hybrid DFT (HSE06) predicts that B2 C6 Ca1 in Amm2, #38 has a calculated bandgap of 1.0 eV.
r2SCAN+rVV10 gives La4IrSe3 in Cmmm a calculated bandgap of 0.0 eV.
r2SCANh predicts that La1 Mo8 O48 Sc15 in Fmm2, #42 has a calculated bandgap of 2.9 eV.
hybrid DFT (HSE06) gives Cs2PbO2 in P-1 a calculated bandgap of 2.7 eV.